Density, by material and method

Li2ZnSnSe4 (Pc): calculated: DFT-r2SCAN 4.28 g/cm³; HSEsol 4.4 g/cm³; r2SCAN+rVV10 4.37 g/cm³ | measured: 4.362 g/cm³ (monoclinic, calculated from X-ray cell)
PtF4 (Fdd2): calculated: DFT-PBEsol 6.919 g/cm³; DFT-r2SCAN 7.07 g/cm³; DFT-PBE 6.551 g/cm³ | measured: 7.08 g/cm³
KSnS4 (P21/c): calculated: r2SCAN+rVV10 2.97 g/cm³ | measured: 2.95 g/cm³ (monoclinic, X-ray)
K3Ta3O6(BO3)2 (P-62m): calculated: DFT-PBE 5.39 g/cm³; DFT-HSE06 5.55 g/cm³; DFT-PBEsol 5.518 g/cm³ | measured: 5.61 g/cm³ (single crystal, measured density)